DFT results

ScInSiGeO7 (P1) was studied in GGA-PBE, where its isotropic shear modulus μ (Hill approximation) equals 53.98 GPa, its Hill-averaged Young's modulus equals 143.3 GPa, its highest Γ-point phonon frequency of the simulation cell equals 1031 cm-1 and its ΔH_mix relative to ScInSi2O7 (C2) and ScInGe2O7 (C2) equals 5.623 meV/atom.